Calculated properties

GdIr2Ga2 (No. 139), uniaxial strain ∥ [001]: +2%, transverse dimensions constant; PET-OMat-S (machine-learned potential); min. optical phonon freq. at Γ (imag. as negative) 58.00 1/cm
AgGaCl3Br (No. 1), uniaxial strain ∥ [100]: +2%; PBEsol; min. optical phonon freq. at Γ (imag. as negative) 25.86 1/cm